With MS0, we obtain for substitutional Pb on the Al site (Pb_{Al}) (next to 1 Au and 3 Ge) in CaAuAl₄Ge₂ (space group R-3m) (on 1 of 16 sublattice sites) (remark: doubtful: it includes the strain energy of another functional's geometry) a substitution energy of 1.2 eV. With optB86b-vdW, we obtain for Hg substituting for Au in Ag3AuSe2 (space group I4132) (1 in 4) (remark: doubtful: it includes the strain energy of another functional's geometry) a substitution energy of 0.4 eV. With HSE06, we obtain for Pb substituting for In (site 2 of 2) in In3GaAs4 (space group Pmm2) (1 in 12) a substitution energy of 1.6 eV. Calculations on substitutional Pb on the Al site (Pb_{Al}) (14-fold site) in Fe₄Al₃Si (space group P4/mmm) (on 1 of 12 sublattice sites) with PBEsol yield a substitution energy of 3.3 eV. Calculations on substitutional Sb on the Cu site (Sb_{Cu}) in Pt₂CuAl (space group P4/mmm) (on 1 of 8 sublattice sites) with OFR2 (remark: doubtful: it includes the strain energy of another functional's geometry) yield a substitution energy of 1.6 eV. With HSE06, we obtain for substitutional Mn on the vanadium site (Mn_{V}) in Ta₅VSn₂ (space group P-4m2) (on 1 of 4 sublattice sites) (remark: doubtful: it includes the strain energy of another functional's geometry) a substitution energy of -0.2 eV. With vdW-DF-cx, we obtain for Y substituting for Nb in NbAu2 (space group P6/mmm) (1 in 9) (remark: doubtful: it includes the strain energy of another functional's geometry) a substitution energy of -1.8 eV. Calculations on substitutional Cl on the N site (Cl_{N}) (site 2 of 2) in Nb₈CN₃ (space group P-3m1) (on 1 of 12 sublattice sites) with MACE-MPA-0 (machine-learned potential) yield a substitution energy of 4.0 eV. Calculations on Cu substituting for Pd (site 2 of 4) in Fe2Pd9Bi (space group P4/mmm) (1 in 18) with r2SCAN (remark: doubtful: it includes the strain energy of another functional's geometry) yield a substitution energy of 0.2 eV. Calculations on Ga substituting for Hg in HgB4O7 (space group Pmn21) (1 in 4) with HSE06 yield a substitution energy of -1.4 eV. With HSE06, we obtain for substitutional Pb on the Al site (Pb_{Al}) (site 2 of 3) in CoAl₅ (space group P-3m1) (on 1 of 20 sublattice sites) (remark: doubtful: it includes the strain energy of another functional's geometry) a substitution energy of 2.2 eV. Calculations on substitutional S on the O site (S_{O}) (site 5 of 8) in BaHf₂O₅ (space group C2/m) (on 1 of 30 sublattice sites) with optPBE-vdW (remark: doubtful: it includes the strain energy of another functional's geometry) yield a substitution energy of 3.3 eV. With PET-MAD-S 1.6 (machine-learned potential), we obtain for substitutional Pb on the Cu site (Pb_{Cu}) in L1₁-ordered PtCu (on 1 of 16 sublattice sites) a substitution energy of 1.0 eV. Calculations on substitutional As on the Te site (As_{Te}) (site 2 of 2) in Pt₃Se₄Te₂ (space group R3) (on 1 of 8 sublattice sites) with PET-MAD-S 1.6 (machine-learned potential) (remark: doubtful: it includes the strain energy of another functional's geometry) yield a substitution energy of 0.2 eV. Calculations on substitutional As on the Se site (As_{Se}) (site 3 of 3) in ordered CdSe₀.₇₅Te₀.₂₅ (space group Pm) (on 1 of 12 sublattice sites) with r2SCAN+D3(BJ)-ATM (remark: doubtful: it includes the strain energy of another functional's geometry) yield a substitution energy of 2.2 eV. Calculations on Br substituting for O in LiNbO2 (space group P63/mmc) (1 in 16) with r2SCAN (remark: doubtful) yield a substitution energy of 6.0 eV. With MS-B86bl, we obtain for substitutional Al on the Pt site (Al_{Pt}) in RhPtSi (space group F-43m) (on 1 of 8 sublattice sites) (remark: doubtful: it includes the strain energy of another functional's geometry) a substitution energy of 0.8 eV. Calculations on substitutional Ru on the Nb site (Ru_{Nb}) in fergusonite LaNbO₄ (space group C2/c) (on 1 of 4 sublattice sites) with r2SCAN yield a substitution energy of 7.8 eV. Calculations on substitutional B on the Be site (B_{Be}) in BeSnPAs (space group Cc) (on 1 of 8 sublattice sites) with vdW-DF-cx (remark: doubtful: it includes the strain energy of another functional's geometry) yield a substitution energy of 1.5 eV. Calculations on substitutional Cu on the Co site (Cu_{Co}) in L12-ordered CoPt₃ (on 1 of 8 sublattice sites) with HSE06 (remark: doubtful: it includes the strain energy of another functional's geometry) yield a substitution energy of 0.8 eV. With r2SCAN+D3(BJ), we obtain for Si substituting for Ge in ZrGe (space group Pnma) (1 in 16) (remark: doubtful: it includes the strain energy of another functional's geometry) a substitution energy of -0.2 eV. With r2SCAN+D3(BJ), we obtain for substitutional P on the Se site (P_{Se}) (next to 1 Ag and 3 Pt) in Pt₂AgSe₄ (space group P2/m) (on 1 of 16 sublattice sites) a substitution energy of 0.5 eV. With PET-OMAD-S (machine-learned potential), we obtain for substitutional Au on the Pd site (Au_{Pd}) in La₅PdCu₂ (space group Fmmm) (on 1 of 4 sublattice sites) a substitution energy of -0.1 eV. Calculations on substitutional Mo on the Nb site (Mo_{Nb}) in NbAs₂ (space group C2/m) (on 1 of 16 sublattice sites) with r2SCAN+rVV10 (remark: doubtful) yield a substitution energy of 1.1 eV.